Simulation summary

beta-Si3N4 (P63/m), interstitial Ir, charge +2, spin 1/2, about Ci symmetry, nucleus: Si with 4 N at 1.72 to 1.81 Å, 3.45 Å from the atom with the most spin, mean of 2 alike; hybrid DFT (HSE06) (remark: the isotropic part lacks core polarization); ²⁹Si isotropic hyperfine coupling constant: 1.69 MHz; anisotropic ²⁹Si hyperfine constant b (A∥ = a + 2b): -0.29 MHz
c-Si, selenium–arsenic complex (Se_Si–As_Si), charge 0, spin 1/2, about C3v symmetry, nucleus: Si with 4 Si at 2.34 to 2.36 Å, 5.8 Å from the atom with the most spin, mean of 3 alike; PBEsol on HSE06 geometries (remark: probably depends on the cell's size; the isotropic part lacks core polarization); ²⁹Si isotropic hyperfine coupling constant: -18.7 MHz; anisotropic ²⁹Si hyperfine constant b (A∥ = a + 2b): -0.45 MHz